Simulation summary

| formula | symmetry | method | softest optical mode frequency at q = 0 (negative if unstable) [cm-1] |
|---|---|---|---|
| cubic HfAgZn2 | Fm-3m | PET-OMat-S (machine-learned potential) | 106.4 |
| Cd2BiSbO6 | R-3 | MACE-MPA-0 (machine-learned potential) | 40.10 |
| rhombohedral HgZn6Te7 | R3m | Stillinger-Weber (force field) | 21.05 |
| tetragonal AgZnPO4 | I-4 | SevenNet-0 (machine-learned potential) | 49.39 |
| monoclinic TaIr5 | C2/m | PET-OMat-S (machine-learned potential) | 110.9 |
| rhombohedral Mg2ScSbO6 | R3 | BEEF-vdW | 208.5 |
| orthorhombic Zr3Ga3Al2 | Pmmm | PBEsol | 91.34 |
| trigonal NaSrRhF6 | P312 | PET-MAD-S 1.6 (machine-learned potential) | 50.28 |
| tetragonal AgIn3N2Se2 | P-4m2 | MACE-MPA-0 (machine-learned potential) | 25.60 |
| triclinic C12H24As2Te2 | P-1 | PET-OMAD-S+D3(BJ) (machine-learned potential) | 19.71 |
| hexagonal MgCuSe2 | P-6m2 | PBEsol | 51.58 |
| monoclinic As4SSe5 | C2/m | PET-OMat-S (machine-learned potential) | -160.8 |